First-principles data

| Formula | System | Functional | Lowest Wiberg bond order from Mo to the ligand's alcohol O | Highest Wiberg bond order from Mo to the ligand's alcohol O | Minimum Mo=O Wiberg bond order | WBI_max(Mo=O) |
|---|---|---|---|---|---|---|
| [MoO3(C2H4O2)]2- (solvent: water) | distorted trigonal bipyramidal, singlet, ligand bound by 2 alcohol O; ligand, in any protonation state: ethylene glycol | ωB97M-V/SMD//B3LYP-D4 with no outer waters | 0.47 | 0.54 | 1.38 | 1.43 |